A Sb_Ca center in fluorite CaF2 was studied in r2SCAN (remark: this charge state isn't settled), where its Bader charge on Sb for defect charge state q = -5 equals -1.97 e.

Within r2SCAN, Sb on Ga's site in GaAl7N8 (Cm) (an ordered alloy) is found to have a Bader charge on Sb for defect charge state q = +2 of 2.41 e, a Bader charge on Sb for defect charge state q = +1 of 1.88 e, a Bader charge on Sb for defect charge state q = 0 of 1.49 e, a Bader charge on Sb for defect charge state q = -1 of 0.93 e and a Bader charge on Sb for defect charge state q = -2 of 0.33 e.

Sb on Ti's site in rutile TiO2 (P42/mnm) was studied in r2SCAN, where its Bader charge on Sb for defect charge state q = +1 equals 3.15 e.

Within r2SCAN, a Sb_Ge center in rutile GeO2 is found to have a Bader charge on Sb for defect charge state q = +1 of 3.19 e.

Sb on Si's site in β-Si3N4 (P63/m) was studied in r2SCAN, where its Bader charge on Sb for defect charge state q = +1 equals 2.61 e, its Bader charge on Sb for defect charge state q = -1 equals 1.67 e, its Bader charge on Sb for defect charge state q = -2 equals 1.12 e and its Bader charge on Sb for defect charge state q = -3 equals 0.60 e.

Within r2SCAN+rVV10, a Sb_In center in InP is found to have a Bader charge on Sb for defect charge state q = +2 of 0.88 e, a Bader charge on Sb for defect charge state q = +1 of 0.80 e and a Bader charge on Sb for defect charge state q = 0 of 0.76 e.

A Sb_Se center in ordered ZnSe0.25S0.75 (P-43m) (ordered phase of the alloy) was studied in r2SCAN, where its Bader charge on Sb for defect charge state q = +5 equals 1.29 e, its Bader charge on Sb for defect charge state q = +1 equals -0.14 e and its Bader charge on Sb for defect charge state q = -1 equals -0.56 e.

A Sb_As center in CuAu-ordered Ga0.5Al0.5As (P-4m2) (ordered phase of the alloy) was studied in r2SCAN, where its Bader charge on Sb for defect charge state q = 0 equals -1.18 e.

Sb on Sc's site in ScAl7N8 (Cm) (an ordered alloy) was studied in r2SCAN (remark: this charge state isn't settled), where its Bader charge on Sb for defect charge state q = -2 equals 0.36 e.

Within r2SCAN, Sb on Sr's site in Aurivillius-phase SrBi2Ta2O9 (Cmc21) is found to have a Bader charge on Sb for defect charge state q = +3 of 2.94 e and a Bader charge on Sb for defect charge state q = +1 of 2.00 e.

Within r2SCAN, a Sb_Ge center in zinc-blende Ge0.5Si0.5 (F-43m) is found to have a Bader charge on Sb for defect charge state q = +1 of -0.35 e.

A Sb_Dy center in cubic Dy2O3 (substitutional site 8a, coordination number 6 with O ligands, mean bond length at the site 2.28 Å) was studied in r2SCAN, where its Bader charge on Sb for defect charge state q = +2 equals 3.01 e, its Bader charge on Sb for defect charge state q = 0 equals 1.92 e and its Bader charge on Sb for defect charge state q = -2 equals 0.71 e.

Within r2SCAN+rVV10, a Sb_S center in tungstenite (WS2) (P63/mmc) is found to have a Bader charge on Sb for defect charge state q = -1 of 0.08 e.

Within r2SCAN+rVV10, a Sb_In center in ordered In0.75Al0.25As (P-43m) (ordered phase of the alloy) is found to have a Bader charge on Sb for defect charge state q = +2 of 0.61 e, a Bader charge on Sb for defect charge state q = +1 of 0.61 e and a Bader charge on Sb for defect charge state q = 0 of 0.60 e.

Within r2SCAN, a Sb_Zr center in ordered PbZr0.5Ti0.5O3 (R3m) (remark: this charge state isn't settled) is found to have a Bader charge on Sb for defect charge state q = -1 of 2.07 e.

A Sb_S center in 2H-MoS2 was studied in r2SCAN+rVV10, where its Bader charge on Sb for defect charge state q = -1 equals 0.14 e.

Within r2SCAN, Sb on Al's site in alpha-AlF3 (R-3c) is found to have a Bader charge on Sb for defect charge state q = +2 of 3.49 e, a Bader charge on Sb for defect charge state q = +1 of 2.90 e, a Bader charge on Sb for defect charge state q = 0 of 2.38 e and a Bader charge on Sb for defect charge state q = -2 of 0.99 e.

Within r2SCAN, a Sb_Al center in corundum (Al2O3) is found to have a Bader charge on Sb for defect charge state q = +2 of 3.14 e, a Bader charge on Sb for defect charge state q = 0 of 2.04 e, a Bader charge on Sb for defect charge state q = -1 of 1.40 e, a Bader charge on Sb for defect charge state q = -2 of 0.72 e and a Bader charge on Sb for defect charge state q = -4 of -0.63 e.

A Sb_Ga center in GaAs was studied in r2SCAN, where its Bader charge on Sb for defect charge state q = +2 equals 0.59 e, its Bader charge on Sb for defect charge state q = +1 equals 0.58 e and its Bader charge on Sb for defect charge state q = 0 equals 0.56 e.